RPA@r2SCAN run on Sn2CaSrO6 in P4/mmm finished: heat of formation = -2.44 eV per atom
HSE06 run on KCsO2 in C2/c finished: heat of formation = -1.01 eV per atom
LDA run on Zn8S6TeSe in Pm (remark: doubtful: it includes the strain energy of another functional's geometry) finished: heat of formation = -0.78 eV per atom
HSE06 run on Al6NiRh5 in Cmmm finished: heat of formation = -1.23 eV per atom
r2SCAN run on SnBeNa2P2 in P3m1 finished: heat of formation = -0.47 eV per atom
rev-vdW-DF2 run on VRe2S4Te2 in P3m1 finished: heat of formation = -0.31 eV per atom
LDA run on CePd2Zn3 in P6/mmm (remark: doubtful: it includes the strain energy of another functional's geometry) finished: heat of formation = -0.53 eV per atom
HSE06 run on Mo3C2 in P4/mbm (remark: doubtful: it includes the strain energy of another functional's geometry) finished: heat of formation = 0.29 eV per atom; vs measured: Mo3C2 (phase not stated): formation enthalpy = -64 kJ/mol, or -0.133 eV/atom
SevenNet-l3i5 (machine-learned potential) run on Al4Cu5Co in P3m1 finished: heat of formation = 0.00 eV per atom
RPA@r2SCAN run on AuTa2 in I4/mmm finished: heat of formation = -0.07 eV per atom
MACE-MPA-0 (machine-learned potential) run on Sn3PdNi3 in Cm finished: heat of formation = -0.21 eV per atom
rev-vdW-DF2 run on Mo3ZrS2Te6 in P3m1 finished: heat of formation = -0.48 eV per atom